{"compound": "CaMg2Sb2", "space_group": "P-3m1, trigonal", "system": "+3% (0001) biaxial strain, out-of-plane dimension fixed", "method": "PBEsol", "mean NN distance [Å]": 2.987, "shortest center-to-vertex distance in the Ca coordination polyhedron [Å]": 3.303, "longest Ca bond length in the first coordination shell [Å]": 3.303}
{"compound": "Ca4BiSe2I", "space_group": "I4/mmm", "system": "on the lattice of Ca4BiTe2I", "method": "r²SCAN", "mean NN distance [Å]": 3.164, "mean distance between the selenium site and the 6 closest atoms [Å]": 3.228}
{"compound": "SrAl2C2", "space_group": "P-3m1, trigonal", "system": "+2.4% (0001) biaxial strain, out-of-plane dimension fixed", "method": "r²SCAN", "mean NN distance [Å]": 2.276, "shortest center-to-vertex distance in the Al coordination polyhedron [Å]": 2.125, "longest Al bond length in the first coordination shell [Å]": 2.134}
{"compound": "B4N2PAs", "space_group": "P3m1", "system": "+0.75% shear strain between [11-20] and [0001]", "method": "r²SCAN", "mean NN distance [Å]": 1.710, "shortest center-to-vertex distance in the As coordination polyhedron [Å]": 1.914, "longest As bond length in the first coordination shell [Å]": 2.062}
{"compound": "SrH4O2BrCl", "space_group": "Cm, monoclinic", "method": "PBEsol", "mean NN distance [Å]": 1.425, "b lattice parameter [Å]": 9.261, "lattice constant c [Å]": 4.427, "average distance d_avg from Br to the 2 nearest atoms [Å]": 2.254, "average distance d_avg from Cl to the 2 nearest atoms [Å]": 2.166}
{"compound": "Cu2In2S3Te", "space_group": "C2", "system": "+3.6% shear strain between [100] and [010]", "method": "r²SCAN", "mean NN distance [Å]": 2.394, "shortest center-to-vertex distance in the Cu coordination polyhedron [Å]": 2.309, "longest Cu bond length in the first coordination shell [Å]": 2.602}
{"compound": "CsScSe2", "space_group": "R-3m, rhombohedral", "system": "cell parameters taken from CsScS2", "method": "r²SCAN", "mean NN distance [Å]": 2.852, "mean distance between the selenium site and the 3 closest atoms [Å]": 2.678}
{"compound": "In7P2As3Sb2", "space_group": "R3m, rhombohedral", "system": "[1-100] axis strained by -2.25%, remaining dimensions unchanged", "method": "r²SCAN", "mean NN distance [Å]": 2.617, "shortest center-to-vertex distance in the P coordination polyhedron [Å]": 2.555, "longest P bond length in the first coordination shell [Å]": 2.615}
{"compound": "Nb2TiMo", "space_group": "Cmm2, orthorhombic", "system": "cell parameters taken from Nb2WMo", "method": "r²SCAN", "mean NN distance [Å]": 2.719, "mean distance between the titanium site and the 14 closest atoms [Å]": 2.962}
{"compound": "lithium magnesium borate (LiMgBO3)", "space_group": "P-1, triclinic", "system": "cell parameters taken from LiCdBO3", "method": "r²SCAN", "mean NN distance [Å]": 1.588, "mean distance between the magnesium site and the 5 closest atoms [Å]": 2.190}
{"compound": "magnesium monoxide (MgO)", "system": "[001] axis strained by +2%, remaining dimensions unchanged", "method": "r²SCAN", "mean NN distance [Å]": 2.097, "shortest center-to-vertex distance in the O coordination polyhedron [Å]": 2.097, "longest O bond length in the first coordination shell [Å]": 2.139}
{"compound": "CaLa2GeO", "space_group": "P4/mmm, tetragonal", "system": "cell parameters taken from CaLa2SnO", "method": "r²SCAN", "mean NN distance [Å]": 2.682, "mean distance between the germanium site and the 12 closest atoms [Å]": 3.535}
{"compound": "MgZn5S4Se2", "space_group": "P3m1, trigonal", "system": "+2% (0001) biaxial strain, out-of-plane dimension fixed", "method": "r²SCAN", "mean NN distance [Å]": 2.394, "shortest center-to-vertex distance in the Se coordination polyhedron [Å]": 2.453, "longest Se bond length in the first coordination shell [Å]": 2.511}
{"compound": "β-silver aluminium oxide", "system": "under +3.6% shear between [001] and [010]", "method": "r²SCAN", "mean NN distance [Å]": 1.904, "shortest center-to-vertex distance in the Ag coordination polyhedron [Å]": 2.329, "longest Ag bond length in the first coordination shell [Å]": 2.504}
{"compound": "SnGe5S2Te4", "space_group": "Cm", "system": "+2% uniaxial strain along [100], other dimensions held", "method": "r²SCAN", "mean NN distance [Å]": 2.692, "shortest center-to-vertex distance in the Te coordination polyhedron [Å]": 2.775, "longest Te bond length in the first coordination shell [Å]": 3.556}
{"compound": "Ba3SrNb2O9", "space_group": "P-3m1, trigonal", "system": "+2.4% (0001) biaxial strain, out-of-plane dimension fixed", "method": "r²SCAN", "mean NN distance [Å]": 2.188, "shortest center-to-vertex distance in the Nb coordination polyhedron [Å]": 1.898, "longest Nb bond length in the first coordination shell [Å]": 1.898}
{"compound": "zinc-blende CdTe", "space_group": "F-43m", "system": "+1.6% uniaxial strain along [110], other dimensions held", "method": "HSE06", "mean NN distance [Å]": 2.853, "shortest center-to-vertex distance in the Te coordination polyhedron [Å]": 2.853, "longest Te bond length in the first coordination shell [Å]": 2.862}
{"compound": "Zn2Hg4Se5Te", "space_group": "P3m1, trigonal", "system": "+3% (10-10) biaxial strain, out-of-plane dimension fixed", "method": "r²SCAN", "mean NN distance [Å]": 2.639, "shortest center-to-vertex distance in the Te coordination polyhedron [Å]": 2.727, "longest Te bond length in the first coordination shell [Å]": 2.829}
{"compound": "MnNi3Ga2", "space_group": "P-3m1, trigonal", "system": "+1.5% (0001) biaxial strain, out-of-plane dimension fixed", "method": "r²SCAN", "mean NN distance [Å]": 2.473, "shortest center-to-vertex distance in the Ni coordination polyhedron [Å]": 2.452, "longest Ni bond length in the first coordination shell [Å]": 3.088}
{"compound": "ordered Sc0.5Ga0.5N", "space_group": "R-3m, rhombohedral", "system": "[11-20] axis strained by +2.4%, remaining dimensions unchanged", "method": "r²SCAN", "mean NN distance [Å]": 2.167, "shortest center-to-vertex distance in the Ga coordination polyhedron [Å]": 2.147, "longest Ga bond length in the first coordination shell [Å]": 2.189}
{"compound": "MgZn5S2Se4", "space_group": "Cm, monoclinic", "system": "[001] axis strained by -1.5%, remaining dimensions unchanged", "method": "r²SCAN", "mean NN distance [Å]": 2.389, "shortest center-to-vertex distance in the Se coordination polyhedron [Å]": 2.428, "longest Se bond length in the first coordination shell [Å]": 2.548}
{"compound": "lithium gallium disulfide (LiGaS2)", "space_group": "I-42d, tetragonal", "method": "r²SCAN", "remark": "doubtful: two programs disagree under PBEsol", "mean NN distance [Å]": 2.319, "a [Å]": 5.576, "lattice constant c [Å]": 10.28, "mean distance between the gallium site and the 4 closest atoms [Å]": 2.283}
{"compound": "Pb3SnSTe3", "space_group": "R3m, rhombohedral", "system": "[0001] axis strained by +2%, remaining dimensions unchanged", "method": "HSE06", "mean NN distance [Å]": 3.085, "shortest center-to-vertex distance in the Te coordination polyhedron [Å]": 3.093, "longest Te bond length in the first coordination shell [Å]": 3.395}
{"compound": "InAl2BN4", "space_group": "P-42m", "system": "+3% biaxial strain in the (001) plane, other dimensions held", "method": "r²SCAN", "mean NN distance [Å]": 1.816, "shortest center-to-vertex distance in the B coordination polyhedron [Å]": 1.700, "longest B bond length in the first coordination shell [Å]": 1.700}